Computed values

compound, system, theory, remark, transition level above valence band of 4H-SiC (+2/+1) [eV], transition level below conduction band of 4H-SiC (+2/+1) [eV], transition level above valence band of amorphous SiO2 (+2/+1) [eV], transition level below conduction band of amorphous SiO2 (+2/+1) [eV], transition level above valence band of 4H-SiC (+1/0) [eV], transition level below conduction band of 4H-SiC (+1/0) [eV]
O vacancy close to the interface between SiO2 and 4H-SiC(1-100), "layer: amorphous SiO2, distance from interface 1: 5.5 Å, bonded atoms: 2 Si", HSE06, one site in one model; a metastable level; this method missed its lab check, 0.84, 2.29, 3.14, 4.33, 0.24, 2.89